Simulation summary

ωB97M-V//ωB97X-D3(BJ) gives gaseous AsCl2(NiPr2) (name: dichloro(diisopropylamino)arsine) (remark: not checked against measurements) an IE_v of 8.53 eV, an EA (adiabatic) of 1.32 eV and a vertical detachment energy of the anion of 3.52 eV. r²SCAN-D4//ωB97X-D3(BJ) predicts that gaseous P(NHMe)3 (name: tris(methylamino)phosphine) (remark: not checked against measurements) has an IE_v of 7.55 eV and a first adiabatic ionization energy of 6.79 eV. r²SCAN-D4//ωB97X-D3(BJ) gives gaseous Sb(tBu)Cl2 (name: (tert-butyl)dichloroantimony) (remark: not checked against measurements) an IE_v of 8.70 eV, a first adiabatic ionization energy of 8.15 eV, an EA (adiabatic) of 1.52 eV and a vertical detachment energy of the anion of 2.94 eV. r²SCAN-D4//ωB97X-D3(BJ) predicts that gaseous TePh2 (name: diphenyltellurium) (remark: not checked against measurements) has an IE_v of 7.19 eV and a first adiabatic ionization energy of 7.10 eV. PBE0-D3(BJ)//ωB97X-D3(BJ) gives gaseous LaH(OEt)2 (name: diethoxohydridolanthanum) (remark: not checked against measurements) an IE_v of 7.94 eV, an adiabatic ionization energy (rearranged cation) of 6.69 eV, an electron affinity at the fixed neutral geometry of 0.53 eV, an EA (adiabatic) of 0.58 eV and a vertical detachment energy of the anion of 0.69 eV.